DFT results

According to DFT (r2SCAN), spinel Mg$_{2}$GeO$_{4}$ has a dE_g/dT due to thermal expansion at 300 K of -0.17 meV/K, a ΔE$_{g}$ from zero-point lattice expansion of -79 meV and a band gap shift at 300 K due to zero-point and thermal lattice expansion of -104 meV. According to DFT (r2SCAN), zircon-type BiVO$_{4}$ has an explicit (electron-phonon) part of the temperature derivative of the energy gap at 300 K of -0.57 meV/K, an electron-phonon zero-point renormalization of the band gap (fixed lattice) of -394 meV and a constant-volume vibrational band-gap renormalisation at 300 K of -497 meV. According to DFT (r2SCAN), MgCdSe$_{2}$ (magnesium cadmium selenide) (space group R3m) has an explicit (electron-phonon) part of the temperature derivative of the energy gap at 300 K of -0.58 meV/K, an electron-phonon zero-point renormalization of the band gap (fixed lattice) of -86 meV and a constant-volume vibrational band-gap renormalisation at 300 K of -221 meV. According to DFT (r2SCAN), pyroxene-type BiGaO$_{3}$ has a dE_g/dT at 300 K of -0.53 meV/K, a zero-point renormalisation (ZPR) of E$_{g}$ of -298 meV, a ΔE$_{g}$ at 300 K relative to the static-lattice gap of -385 meV, a band gap shift ΔE$_{g}$ at 300 K relative to 0 K of -87 meV and an orientationally averaged clamped-ion permittivity of 4.80. According to DFT (r2SCAN), Hf(AsO$_{4}$)F (space group C2/m) has a dE_g/dT at 300 K of -1.85 meV/K, a zero-point renormalisation (ZPR) of E$_{g}$ of -981 meV, a ΔE$_{g}$ at 300 K relative to the static-lattice gap of -1311 meV, a band gap shift ΔE$_{g}$ at 300 K relative to 0 K of -330 meV and an orientationally averaged clamped-ion permittivity of 3.40. At the DFT (r2SCAN) level, CuGaSiSe$_{4}$ (space group I$\bar{4}$) shows a dE_g/dT due to thermal expansion at 300 K of -0.12 meV/K, a ΔE$_{g}$ from zero-point lattice expansion of -19 meV and a band gap shift at 300 K due to zero-point and thermal lattice expansion of -41 meV. According to DFT (r2SCAN), GaAlN$_{2}$ (gallium aluminum nitride) (space group Pmc2$_{1}$) has a dE_g/dT due to thermal expansion at 300 K of -0.09 meV/K, a ΔE$_{g}$ from zero-point lattice expansion of -62 meV and a band gap shift at 300 K due to zero-point and thermal lattice expansion of -71 meV. According to DFT (r2SCAN), BaSi$_{6}$ON$_{8}$ (space group Imm2) has an explicit (electron-phonon) part of the temperature derivative of the energy gap at 300 K of -0.70 meV/K, an electron-phonon zero-point renormalization of the band gap (fixed lattice) of -468 meV and a constant-volume vibrational band-gap renormalisation at 300 K of -598 meV. According to DFT (r2SCAN), Cu$_{3}$N (copper nitride) (space group Pm$\bar{3}$m) has a dE_g/dT at 300 K of 0.11 meV/K, a zero-point renormalisation (ZPR) of E$_{g}$ of 27 meV, a ΔE$_{g}$ at 300 K relative to the static-lattice gap of 47 meV, a band gap shift ΔE$_{g}$ at 300 K relative to 0 K of 20 meV and an orientationally averaged clamped-ion permittivity of 12.50. At the DFT (r2SCAN) level, NaP2S6Y (space group P-1) shows a dE_g/dT due to thermal expansion at 300 K of -0.05 meV/K, a ΔE$_{g}$ from zero-point lattice expansion of -5 meV and a band gap shift at 300 K due to zero-point and thermal lattice expansion of -12 meV. At the DFT (r2SCAN) level, Ag2Al2Te3Se (space group C2) shows an explicit (electron-phonon) part of the temperature derivative of the energy gap at 300 K of -0.20 meV/K, an electron-phonon zero-point renormalization of the band gap (fixed lattice) of -45 meV and a constant-volume vibrational band-gap renormalisation at 300 K of -83 meV. At the DFT (r2SCAN) level, arsenopyrite-type RuSbS shows a dE_g/dT due to thermal expansion at 300 K of -0.02 meV/K, a ΔE$_{g}$ from zero-point lattice expansion of -2 meV and a band gap shift at 300 K due to zero-point and thermal lattice expansion of -6 meV. According to DFT (r2SCAN), BeSiP$_{2}$ (space group I$\bar{4}$2d) has a dE_g/dT due to thermal expansion at 300 K of 0.04 meV/K, a ΔE$_{g}$ from zero-point lattice expansion of 18 meV and a band gap shift at 300 K due to zero-point and thermal lattice expansion of 23 meV. According to DFT (r2SCAN), X1 phase Y$_{2}$SiO$_{5}$ has an explicit (electron-phonon) part of the temperature derivative of the energy gap at 300 K of -0.91 meV/K, an electron-phonon zero-point renormalization of the band gap (fixed lattice) of -672 meV and a constant-volume vibrational band-gap renormalisation at 300 K of -810 meV. According to DFT (r2SCAN), CaAl$_{2}$O$_{4}$ (calcium aluminum oxide) (space group P2$_{1}$/m) has an explicit (electron-phonon) part of the temperature derivative of the energy gap at 300 K of -0.49 meV/K, an electron-phonon zero-point renormalization of the band gap (fixed lattice) of -657 meV and a constant-volume vibrational band-gap renormalisation at 300 K of -724 meV. According to DFT (r2SCAN), chalcopyrite AgAlSe$_{2}$ has a dE_g/dT at 300 K of -0.32 meV/K, a zero-point renormalisation (ZPR) of E$_{g}$ of -89 meV, a ΔE$_{g}$ at 300 K relative to the static-lattice gap of -143 meV, a band gap shift ΔE$_{g}$ at 300 K relative to 0 K of -54 meV and an orientationally averaged clamped-ion permittivity of 6.10. At the DFT (r2SCAN) level, BaSr$_{2}$PbF$_{8}$ (barium strontium lead fluoride) (space group I4/mmm) shows a dE_g/dT due to thermal expansion at 300 K of 0.00 meV/K, a ΔE$_{g}$ from zero-point lattice expansion of 4 meV and a band gap shift at 300 K due to zero-point and thermal lattice expansion of 5 meV. According to DFT (r2SCAN), Mg(HSeO$_{3}$)$_{2}$ (space group P2$_{1}$/c) has a dE_g/dT at 300 K of -1.18 meV/K, a zero-point renormalisation (ZPR) of E$_{g}$ of -781 meV, a ΔE$_{g}$ at 300 K relative to the static-lattice gap of -988 meV, a band gap shift ΔE$_{g}$ at 300 K relative to 0 K of -207 meV and an orientationally averaged clamped-ion permittivity of 2.90. According to DFT (r2SCAN), α-Li$_{7}$VN$_{4}$ has a dE_g/dT at 300 K of -0.41 meV/K, a zero-point renormalisation (ZPR) of E$_{g}$ of -405 meV, a ΔE$_{g}$ at 300 K relative to the static-lattice gap of -463 meV, a band gap shift ΔE$_{g}$ at 300 K relative to 0 K of -58 meV and an orientationally averaged clamped-ion permittivity of 4.60. According to DFT (r2SCAN), o-HfO$_{2}$ (space group Pca2$_{1}$) has a dE_g/dT due to thermal expansion at 300 K of -0.03 meV/K, a ΔE$_{g}$ from zero-point lattice expansion of -13 meV and a band gap shift at 300 K due to zero-point and thermal lattice expansion of -18 meV. According to DFT (r2SCAN), layered LiNbO$_{2}$ has a dE_g/dT due to thermal expansion at 300 K of -0.02 meV/K, a ΔE$_{g}$ from zero-point lattice expansion of -7 meV and a band gap shift at 300 K due to zero-point and thermal lattice expansion of -10 meV. At the DFT (r2SCAN) level, Zr$_{2}$O(PO$_{4}$)$_{2}$ (space group Cmce) shows a dE_g/dT due to thermal expansion at 300 K of 0.02 meV/K, a ΔE$_{g}$ from zero-point lattice expansion of -26 meV and a band gap shift at 300 K due to zero-point and thermal lattice expansion of -19 meV. According to DFT (r2SCAN), monoclinic Y2O3 (space group C2/m) has an explicit (electron-phonon) part of the temperature derivative of the energy gap at 300 K of -0.69 meV/K, an electron-phonon zero-point renormalization of the band gap (fixed lattice) of -530 meV and a constant-volume vibrational band-gap renormalisation at 300 K of -630 meV. According to DFT (r2SCAN), BaTe$_{3}$ (barium telluride) (space group P$\bar{4}$2$_{1}$m) has an explicit (electron-phonon) part of the temperature derivative of the energy gap at 300 K of -0.55 meV/K, an electron-phonon zero-point renormalization of the band gap (fixed lattice) of -62 meV and a constant-volume vibrational band-gap renormalisation at 300 K of -195 meV. At the DFT (r2SCAN) level, YAgTe$_{2}$ (yttrium silver telluride) (space group P$\bar{4}$2$_{1}$m) shows an explicit (electron-phonon) part of the temperature derivative of the energy gap at 300 K of -0.30 meV/K, an electron-phonon zero-point renormalization of the band gap (fixed lattice) of -38 meV and a constant-volume vibrational band-gap renormalisation at 300 K of -110 meV. According to DFT (r2SCAN), CuAl$_{5}$Se$_{8}$ (copper aluminum selenide) (space group C2) has a dE_g/dT due to thermal expansion at 300 K of -0.07 meV/K, a ΔE$_{g}$ from zero-point lattice expansion of -14 meV and a band gap shift at 300 K due to zero-point and thermal lattice expansion of -27 meV. At the DFT (r2SCAN) level, Ge$_{4}$Te$_{3}$Se (space group R3m) shows a dE_g/dT at 300 K of -0.11 meV/K, a zero-point renormalisation (ZPR) of E$_{g}$ of -19 meV, a ΔE$_{g}$ at 300 K relative to the static-lattice gap of -43 meV, a band gap shift ΔE$_{g}$ at 300 K relative to 0 K of -24 meV and an orientationally averaged clamped-ion permittivity of 36.10. At the DFT (r2SCAN) level, WMoSe$_{4}$ (tungsten molybdenum selenide) (space group P$\bar{6}$m2) shows an explicit (electron-phonon) part of the temperature derivative of the energy gap at 300 K of -0.21 meV/K, an electron-phonon zero-point renormalization of the band gap (fixed lattice) of -34 meV and a constant-volume vibrational band-gap renormalisation at 300 K of -76 meV. At the DFT (r2SCAN) level, B1 PbTe shows a dE_g/dT due to thermal expansion at 300 K of 0.11 meV/K, a ΔE$_{g}$ from zero-point lattice expansion of 6 meV and a band gap shift at 300 K due to zero-point and thermal lattice expansion of 36 meV. At the DFT (r2SCAN) level, BeCdSn$_{2}$P$_{4}$ (beryllium cadmium tin phosphide) (space group I$\bar{4}$) shows an explicit (electron-phonon) part of the temperature derivative of the energy gap at 300 K of -0.33 meV/K, an electron-phonon zero-point renormalization of the band gap (fixed lattice) of -66 meV and a constant-volume vibrational band-gap renormalisation at 300 K of -133 meV. According to DFT (r2SCAN), Sc$_{2}$WO$_{6}$ (scandium tungsten oxide) (space group P4$_{2}$/mnm) has a dE_g/dT due to thermal expansion at 300 K of -0.04 meV/K, a ΔE$_{g}$ from zero-point lattice expansion of -17 meV and a band gap shift at 300 K due to zero-point and thermal lattice expansion of -22 meV. According to DFT (r2SCAN), pyrite-type MgO$_{2}$ (remark: The zero-point shift is larger than 1.5 eV, far beyond any that we have tested, so it's doubtful) has an explicit (electron-phonon) part of the temperature derivative of the energy gap at 300 K of -1.17 meV/K, an electron-phonon zero-point renormalization of the band gap (fixed lattice) of -1925 meV and a constant-volume vibrational band-gap renormalisation at 300 K of -2053 meV.